Calculated properties

Ir in Fm3̄m, no. 225, cleavage along a (111) plane decorated with H interstitials, 15.63 H atoms/nm² (1 per primitive in-plane cell), charge-neutral supercell, cleaved between atomic layers 2.22 Å apart / r2SCAN+rVV10 on r2SCAN geometries (remark: not checked against measurements) / Griffith work of fracture after relaxation (both fracture surfaces together): 2.08 J m-2
Ti in P6₃/mmc, no. 194, decohesion between adjacent (101̄1) planes, fracture between adjacent planes of atoms initially 1.86 Å apart / r²SCAN (remark: not checked against measurements; in r2SCAN the structure is unstable, or nearly so, even before it's strained; r2SCAN probably overstates the clean faces' magnetism) / relaxed work of separation W_sep in the 1×1 surface cell (both surfaces combined): 3.91 J m-2 / rigid decohesion energy (sum over both surfaces, no relaxation): 4.13 J m-2 / critical cleavage stress σc for rigid separation: 18.9 GPa / critical opening δc at peak cohesive stress: 1.05 Å / ideal work of separation per severed bond (no relaxation): 0.57 eV
Rh in Fm-3m, cleavage through a sheet of W on Rh sites in the (111) plane, 4.0 W per nm² or 1 per 4 primitive cells of the plane, neutral cell, cut between atomic planes 2.19 Å apart / r²SCAN (remark: not checked against measurements; r2SCAN probably overstates the clean faces' magnetism) / Griffith work of fracture after relaxation (both fracture surfaces together): 4.92 J m-2